Calculated properties

We ran PBEsol on CsCl-type LuIr and found that its formation enthalpy is -0.89 eV per atom. Experiment gives it a formation enthalpy of -171 kJ/mol (298 K, high temperature calorimetry).